DFT results

r²SCAN gives Ga2 Ta3 Zr1 (Fmm2) an average volume per atom of 17 Å³ per atom.